DFT results

Al$_{2}$AsSb (P$\bar{4}$m2) / GGA-PBE / elastic modulus C$_{13}$ 41.21 GPa / elastic modulus C$_{33}$ 88.08 GPa / elastic modulus C$_{44}$ 42.27 GPa / ν$_{H}$ 0.254 / empirical Vickers hardness estimate 5.065 GPa / speed of sound (longitudinal, polycrystalline) 5.106 km s⁻¹
SnSi4C5 (R3m) / GFN1-xTB (tight binding) / elastic modulus C$_{13}$ 82.28 GPa / elastic modulus C$_{33}$ 422.9 GPa / elastic modulus C$_{44}$ 92.16 GPa
GaYN$_{2}$ (R$\bar{3}$m) / GGA-PBEsol / elastic modulus C$_{13}$ 100.3 GPa / elastic modulus C$_{33}$ 345.0 GPa / elastic modulus C$_{44}$ 62.28 GPa / ν$_{H}$ 0.385 / speed of sound (longitudinal, polycrystalline) 6.149 km s⁻¹ / transverse wave speed c$_{T}$ in a polycrystalline solid 2.655 km s⁻¹
TiSiC$_{2}$ (P$\bar{4}$m2) / GGA-PBE / elastic modulus C$_{13}$ 130.2 GPa / elastic modulus C$_{33}$ 299.8 GPa / elastic modulus C$_{44}$ 57.26 GPa / ν$_{H}$ 0.342 / speed of sound (longitudinal, polycrystalline) 8.772 km s⁻¹ / transverse wave speed c$_{T}$ in a polycrystalline solid 4.294 km s⁻¹
Zn$_{3}$Cd$_{2}$S$_{3}$Se$_{2}$ (R3m) / WC / elastic modulus C$_{13}$ 40.78 GPa / elastic modulus C$_{33}$ 111.3 GPa / elastic modulus C$_{44}$ 14.92 GPa
HfTaC2 (P-4m2) / vdW-DF / elastic modulus C$_{13}$ 147.6 GPa / elastic modulus C$_{33}$ 262.8 GPa / elastic modulus C$_{44}$ 76.87 GPa / ν$_{H}$ 0.335 / speed of sound (longitudinal, polycrystalline) 5.158 km s⁻¹ / transverse wave speed c$_{T}$ in a polycrystalline solid 2.567 km s⁻¹
NbTaC2 (P4/mmm) / r²SCAN / elastic modulus C$_{13}$ 138.6 GPa / elastic modulus C$_{33}$ 701.7 GPa / elastic modulus C$_{44}$ 184.9 GPa / ν$_{H}$ 0.219 / speed of sound (longitudinal, polycrystalline) 7.528 km s⁻¹ / transverse wave speed c$_{T}$ in a polycrystalline solid 4.517 km s⁻¹
GaLiC (P6$_{3}$/mmc) / MS2 / elastic modulus C$_{13}$ 16.35 GPa / elastic modulus C$_{33}$ 52.55 GPa / elastic modulus C$_{44}$ 28.22 GPa / ν$_{H}$ 0.273 / speed of sound (longitudinal, polycrystalline) 5.903 km s⁻¹ / transverse wave speed c$_{T}$ in a polycrystalline solid 3.299 km s⁻¹
ZnPtY$_{2}$ (P4/mmm) / GGA-PBEsol / elastic modulus C$_{13}$ 61.85 GPa / elastic modulus C$_{33}$ 117.4 GPa / elastic modulus C$_{44}$ 41.63 GPa / ν$_{H}$ 0.304 / speed of sound (longitudinal, polycrystalline) 4.028 km s⁻¹ / transverse wave speed c$_{T}$ in a polycrystalline solid 2.139 km s⁻¹
HfAsI (P3m1) / PBE+D3(BJ) / elastic modulus C$_{13}$ 8.95 GPa / elastic modulus C$_{33}$ 47.76 GPa / elastic modulus C$_{44}$ 14.95 GPa
MoZrN$_{2}$ (R$\bar{3}$m) / GGA-PBE / elastic modulus C$_{13}$ 222.7 GPa / elastic modulus C$_{33}$ 404.5 GPa / elastic modulus C$_{44}$ 191.7 GPa / ν$_{H}$ 0.318 / speed of sound (longitudinal, polycrystalline) 7.373 km s⁻¹ / transverse wave speed c$_{T}$ in a polycrystalline solid 3.811 km s⁻¹
Sc$_{2}$CdS$_{4}$ (I$\bar{4}$) / GGA-PBE / elastic modulus C$_{13}$ 20.06 GPa / elastic modulus C$_{33}$ 34.46 GPa / elastic modulus C$_{44}$ 12.75 GPa / ν$_{H}$ 0.325 / speed of sound (longitudinal, polycrystalline) 3.537 km s⁻¹ / transverse wave speed c$_{T}$ in a polycrystalline solid 1.800 km s⁻¹
MgCd4ZnS6 (P3m1) / GGA-PBEsol / elastic modulus C$_{13}$ 45.89 GPa / elastic modulus C$_{33}$ 104.7 GPa / elastic modulus C$_{44}$ 16.09 GPa / ν$_{H}$ 0.365 / speed of sound (longitudinal, polycrystalline) 4.501 km s⁻¹ / transverse wave speed c$_{T}$ in a polycrystalline solid 2.076 km s⁻¹
NiAs-type titanium arsenide, initial structure: NiAs type / GGA-PBE / elastic modulus C$_{13}$ 104.0 GPa / elastic modulus C$_{33}$ 193.1 GPa / elastic modulus C$_{44}$ 113.9 GPa / relative energy vs. the P63/mmc polymorph 13.95 meV atom⁻¹ / ν$_{H}$ 0.267 / speed of sound (longitudinal, polycrystalline) 5.927 km s⁻¹
AlGaInP$_{3}$ (P3m1) / GGA-PBEsol / elastic modulus C$_{13}$ 42.17 GPa / elastic modulus C$_{33}$ 156.6 GPa / elastic modulus C$_{44}$ 36.82 GPa / ν$_{H}$ 0.272 / empirical Vickers hardness estimate 6.339 GPa / speed of sound (longitudinal, polycrystalline) 5.909 km s⁻¹
ZrPCl (P3m1) / LDA / elastic modulus C$_{13}$ 8.62 GPa / elastic modulus C$_{33}$ 40.65 GPa / elastic modulus C$_{44}$ 9.64 GPa / ν$_{H}$ 0.231